Computed values

Q: What does hybrid DFT (HSE06) give for Hg2MoTe2O8 (C2/c)?
A: The magnetic moment is 0.00 Bohr magnetons per atom.

Task: estimate the DFT (r2SCAN) result for SrSn₂ (P-3m1, no. 164).
Answer: magnetic moment 0.00 Bohr magnetons per atom

Task: estimate the r2SCAN+rVV10 result for RbHgAuSe₂ (Cmme, no. 67).
Answer: magnetic moment 0.00 Bohr magnetons per atom

Task: estimate the DFT (r2SCAN) result for CaGa₂As₂ (R-3m, no. 166).
Answer: magnetic moment 0.00 Bohr magnetons per atom

Task: estimate the r2SCAN+rVV10 result for Tl₂CdSiTe₄ (I-42m, no. 121).
Answer: magnetic moment 0.00 Bohr magnetons per atom

Q: What does r2SCAN+rVV10 give for ZnCrO₄ (Cmcm, no. 63)?
A: The magnetic moment is 0.00 Bohr magnetons per atom.

Task: estimate the DFT (r2SCAN) result for TlPb₃SeS₃ (Pm-3m, no. 221).
Answer: magnetic moment 0.00 Bohr magnetons per atom

Q: What does DFT (r2SCAN) give for NiPd₄GaSn₂ (I4/mcm, no. 140)?
A: The magnetic moment is 0.00 Bohr magnetons per atom.

Task: estimate the DFT (r2SCAN) result for NiRhZn2 (Fm-3m).
Answer: magnetic moment 0.00 Bohr magnetons per atom

Q: What does DFT (r2SCAN) give for TaO(PO₄) (Imm2, no. 44)?
A: The magnetic moment is 0.00 Bohr magnetons per atom.

Q: What does DFT (r2SCAN) give for K2NaVO4 (P21/m)?
A: The magnetic moment is 0.00 Bohr magnetons per atom.

Q: What does DFT (r2SCAN) give for Hf₆OsTe₂ (P-62m, no. 189)?
A: The magnetic moment is 0.00 Bohr magnetons per atom.

Q: What does DFT (r2SCAN) give for PbTh₂O₂ (I4/mmm, no. 139)?
A: The magnetic moment is 0.00 Bohr magnetons per atom.

Task: estimate the DFT (r2SCAN) result for CsKTeO₃ (P-3m1, no. 164).
Answer: magnetic moment 0.00 Bohr magnetons per atom

Q: What does DFT (PBE) give for HfNiAs (Pnma, no. 62)?
A: The magnetic moment is 0.00 Bohr magnetons per atom.

Task: estimate the DFT (r2SCAN) result for Nd₃NbO₇ (C222₁, no. 20) (remark: 4f moments left out).
Answer: magnetic moment 0.00 Bohr magnetons per atom

Task: estimate the DFT (r2SCAN) result for Nb₄WSnC₄ (P-6m2, no. 187).
Answer: magnetic moment 0.00 Bohr magnetons per atom

Task: estimate the r2SCAN+rVV10 result for CuTe₂ (C2/m, no. 12).
Answer: magnetic moment 0.00 Bohr magnetons per atom

Q: What does DFT (r2SCAN) give for RbYSnF₆ (P2₁/m, no. 11)?
A: The magnetic moment is 0.00 Bohr magnetons per atom.

Task: estimate the DFT (r2SCAN) result for LiNpSiO₅ (Cc, no. 9) (remark: the magnetic order is undecided).
Answer: magnetic moment 0.25 Bohr magnetons per atom

Q: What does DFT (r2SCAN) give for durangite (NaAl(AsO₄)F)?
A: The magnetic moment is 0.00 Bohr magnetons per atom.

Task: estimate the DFT (PBEsol) result for BaPt2Cd2 (I4/mmm).
Answer: magnetic moment 0.00 Bohr magnetons per atom

Q: What does DFT (r2SCAN) give for KAuTe (Pmma, no. 51)?
A: The magnetic moment is 0.00 Bohr magnetons per atom.

Q: What does DFT (PBEsol) give for layered perovskite Nd₂Ti₂O₇ (remark: 4f moments left out)?
A: The magnetic moment is 0.00 Bohr magnetons per atom.

Task: estimate the DFT (r2SCAN) result for MgSc₃O₄ (Pm-3m, no. 221).
Answer: magnetic moment 0.00 Bohr magnetons per atom

Task: estimate the DFT (PBEsol) result for LuMgIn₂ (P4/mmm, no. 123).
Answer: magnetic moment 0.00 Bohr magnetons per atom

Q: What does DFT (r2SCAN) give for AuIr₂S₄ (P2/m, no. 10)?
A: The magnetic moment is 0.00 Bohr magnetons per atom.

Task: estimate the DFT (r2SCAN) result for KTl₂AlF₆ (Fm-3m, no. 225).
Answer: magnetic moment 0.00 Bohr magnetons per atom

Q: What does DFT (r2SCAN) give for Ni5Be2H2 (I-4m2) (remark: the magnetic order is undecided)?
A: The magnetic moment is 0.00 Bohr magnetons per atom.

Task: estimate the DFT (r2SCAN) result for BaMgGa (P4/nmm).
Answer: magnetic moment 0.00 Bohr magnetons per atom

Task: estimate the DFT (r2SCAN) result for ScCuCdP₂ (P3m1, no. 156).
Answer: magnetic moment 0.00 Bohr magnetons per atom

Task: estimate the DFT (r2SCAN) result for L12 YAl₃ (Pm-3m, no. 221).
Answer: magnetic moment 0.00 Bohr magnetons per atom